Simulation summary

Within r2SCAN+D4, tetragonal Si2H6Se in #102 is found to have a net magnetization of 0.00 μB/atom. tetragonal Mn2CoZn2 in #139 was studied in r2SCAN, where its net magnetization equals 0.00 μB/atom. orthorhombic Cu2SiSe3 in #36 was studied in HSEsol, where its net magnetization equals 0.00 μB/atom. Within r2SCAN, cubic SrTeO3 in #198 is found to have a net magnetization of 0.00 μB/atom.